Computed values

We ran MACE-MPA-0 (machine-learned potential) on the Ca-Ni-Au-Ga compound Ca2NiAu3Ga4 (P-4m2) and found that its single-crystal elastic constant C11 is 82.06 GPa, its single-crystal elastic constant C12 is 41.64 GPa, its single-crystal elastic constant C13 is 66.03 GPa, its single-crystal elastic constant C33 is 91.28 GPa and its single-crystal elastic constant C44 is -49.86 GPa.
When the Nb-Al-Sn compound Nb4AlSn (I422) is calculated with MACE-MPA-0 (machine-learned potential), the single-crystal elastic constant C11 is 273.3 GPa, the single-crystal elastic constant C12 is 218.7 GPa, the single-crystal elastic constant C13 is 156.1 GPa, the single-crystal elastic constant C33 is 239.5 GPa and the single-crystal elastic constant C44 is 82.02 GPa.
We ran GAM on the lithium silver thallium selenide LiAg2TlSe2 (P-3m1) (remark: doubtful: the cell is unstable against strain in DFT) and found that its single-crystal elastic constant C11 is 44.69 GPa, its single-crystal elastic constant C12 is 46.22 GPa, its single-crystal elastic constant C13 is 14.72 GPa, its single-crystal elastic constant C33 is 28.03 GPa and its single-crystal elastic constant C44 is 5.07 GPa.
We ran SevenNet-l3i5 (machine-learned potential) on the Ti-Ru compound Ti5Ru7 (P-3m1) and found that its single-crystal elastic constant C11 is 261.9 GPa, its single-crystal elastic constant C12 is 196.2 GPa, its single-crystal elastic constant C13 is 162.6 GPa, its single-crystal elastic constant C33 is 254.7 GPa and its single-crystal elastic constant C44 is -0.52 GPa.
We ran DFT (r2SCAN) on Zr3Sn (P63/mmc) (remark: doubtful: the cell is unstable against strain in DFT) and found that its single-crystal elastic constant C11 is 50.24 GPa, its single-crystal elastic constant C12 is 192.9 GPa, its single-crystal elastic constant C13 is 69.74 GPa, its single-crystal elastic constant C33 is 193.5 GPa and its single-crystal elastic constant C44 is 35.83 GPa.
We ran MACE-MPA-0 (machine-learned potential) on Li2Cu2O3 (I41/amd) and found that its single-crystal elastic constant C11 is 141.3 GPa, its single-crystal elastic constant C12 is 41.58 GPa, its single-crystal elastic constant C13 is 72.52 GPa, its single-crystal elastic constant C33 is 171.2 GPa and its single-crystal elastic constant C44 is 4.66 GPa.
We ran PET-OMat-S (machine-learned potential) on the Rh-Pt-Ag-Al compound RhPtAgAl (F-43m) (remark: doubtful: the cell is unstable against strain in DFT) and found that its single-crystal elastic constant C11 is 134.1 GPa, its single-crystal elastic constant C12 is 180.4 GPa and its single-crystal elastic constant C44 is 29.83 GPa.
We ran PET-OMat-S (machine-learned potential) on the barium cadmium gold arsenide BaCdAu2As2 (P-3m1) and found that its single-crystal elastic constant C11 is 115.4 GPa, its single-crystal elastic constant C12 is 60.09 GPa, its single-crystal elastic constant C13 is 37.43 GPa, its single-crystal elastic constant C33 is 58.00 GPa and its single-crystal elastic constant C44 is -17.97 GPa.
We ran DFT (r2SCAN) on the manganese cobalt silicide Mn2CoSi (F-43m) (remark: doubtful: the cell is unstable against strain in DFT) and found that its single-crystal elastic constant C11 is 67.55 GPa, its single-crystal elastic constant C12 is 124.3 GPa and its single-crystal elastic constant C44 is 49.24 GPa.
When the silver thallium hafnium sulfide Ag3TlHfS4 (P-43m) is calculated with PET-OMAD-S (machine-learned potential), the single-crystal elastic constant C11 is 61.63 GPa, the single-crystal elastic constant C12 is 29.81 GPa and the single-crystal elastic constant C44 is -0.61 GPa.
When the barium mercury phosphide BaHgP (P6_3/mmc) is calculated with PET-OMat-S (machine-learned potential) (remark: doubtful: it relaxed to a cell whose proportions differ from the given one's by over 8%), the single-crystal elastic constant C11 is 34.67 GPa, the single-crystal elastic constant C12 is 49.59 GPa, the single-crystal elastic constant C13 is 20.90 GPa, the single-crystal elastic constant C33 is 49.01 GPa and the single-crystal elastic constant C44 is 17.39 GPa.
We ran MACE-MPA-0 (machine-learned potential) on MnPt5Ga4 (P4/mmm) and found that its single-crystal elastic constant C11 is 181.2 GPa, its single-crystal elastic constant C12 is 194.5 GPa, its single-crystal elastic constant C13 is 145.3 GPa, its single-crystal elastic constant C33 is 282.9 GPa and its single-crystal elastic constant C44 is 29.39 GPa.
We ran PET-OMAD-S (machine-learned potential) on VGaS2 (R-3m) and found that its single-crystal elastic constant C11 is 115.0 GPa, its single-crystal elastic constant C12 is 40.02 GPa, its single-crystal elastic constant C13 is 16.29 GPa, its single-crystal elastic constant C33 is 106.9 GPa and its single-crystal elastic constant C44 is -6.05 GPa.
When Ti6Al2O (P-3m1) is calculated with vdW-DF-cx (remark: doubtful: the cell is unstable against strain in DFT), the single-crystal elastic constant C11 is 161.8 GPa, the single-crystal elastic constant C12 is 177.4 GPa, the single-crystal elastic constant C13 is 71.37 GPa, the single-crystal elastic constant C33 is 276.7 GPa and the single-crystal elastic constant C44 is 53.96 GPa.
When PbZn3Te4 (I-42m) is calculated with PET-OMAD-S+D3(BJ) (machine-learned potential), the single-crystal elastic constant C11 is 52.76 GPa, the single-crystal elastic constant C12 is 37.67 GPa, the single-crystal elastic constant C13 is 36.90 GPa, the single-crystal elastic constant C33 is 52.00 GPa and the single-crystal elastic constant C44 is -7.25 GPa.
When Ba2AuS2Br (R-3m) is calculated with DFT (PBEsol), the single-crystal elastic constant C11 is 42.68 GPa, the single-crystal elastic constant C12 is 30.35 GPa, the single-crystal elastic constant C13 is 20.72 GPa, the single-crystal elastic constant C33 is 21.88 GPa and the single-crystal elastic constant C44 is -3.62 GPa.
We ran SevenNet-0 (machine-learned potential) on Pb2ZnSTe2 (I4/mmm) and found that its single-crystal elastic constant C11 is 45.17 GPa, its single-crystal elastic constant C12 is 23.08 GPa, its single-crystal elastic constant C13 is -3.95 GPa, its single-crystal elastic constant C33 is 41.89 GPa and its single-crystal elastic constant C44 is -0.70 GPa.
When YBi (Pm-3m) is calculated with DFT-LDA (remark: doubtful: the cell is unstable against strain in DFT), the single-crystal elastic constant C11 is 53.19 GPa, the single-crystal elastic constant C12 is 73.29 GPa and the single-crystal elastic constant C44 is -28.33 GPa.
We ran SevenNet-l3i5 (machine-learned potential) on the V-Ni-Co-Ga compound VNiCoGa (F-43m) and found that its single-crystal elastic constant C11 is 125.1 GPa, its single-crystal elastic constant C12 is 189.1 GPa and its single-crystal elastic constant C44 is 69.90 GPa.
When the silver iron titanium selenide Ag2Fe2TiSe6 (P-31m) is calculated with MACE-MPA-0 (machine-learned potential) (remark: doubtful: it relaxed to a cell whose proportions differ from the given one's by over 8%), the single-crystal elastic constant C11 is 65.23 GPa, the single-crystal elastic constant C12 is 41.69 GPa, the single-crystal elastic constant C13 is 46.61 GPa, the single-crystal elastic constant C33 is 54.89 GPa and the single-crystal elastic constant C44 is -2.00 GPa.
We ran MACE-MPA-0 (machine-learned potential) on the rhenium iron cobalt germanide ReFeCoGe (F-43m) and found that its single-crystal elastic constant C11 is 182.7 GPa, its single-crystal elastic constant C12 is 271.6 GPa and its single-crystal elastic constant C44 is 65.14 GPa.
We ran HISS on the cesium manganese bromide Cs2MnBr4 (I4/mmm) (same cell size and shape as Cs2MnCl4) and found that its single-crystal elastic constant C11 is 66.34 GPa, its single-crystal elastic constant C12 is 23.71 GPa, its single-crystal elastic constant C13 is 24.00 GPa, its single-crystal elastic constant C33 is 71.27 GPa, its single-crystal elastic constant C44 is -3.29 GPa and its maximum atom-resolved spin moment is 4.644 μ_B.
When NaGeO (I4/mmm) is calculated with MACE-MPA-0 (machine-learned potential), the single-crystal elastic constant C11 is 64.50 GPa, the single-crystal elastic constant C12 is 8.85 GPa, the single-crystal elastic constant C13 is 6.03 GPa, the single-crystal elastic constant C33 is 40.82 GPa and the single-crystal elastic constant C44 is -0.51 GPa.
When RhCuAl3 (I4mm) is calculated with PET-OMat-S (machine-learned potential), the single-crystal elastic constant C11 is 129.5 GPa, the single-crystal elastic constant C12 is 148.9 GPa, the single-crystal elastic constant C13 is 101.1 GPa, the single-crystal elastic constant C33 is 221.2 GPa and the single-crystal elastic constant C44 is 74.30 GPa.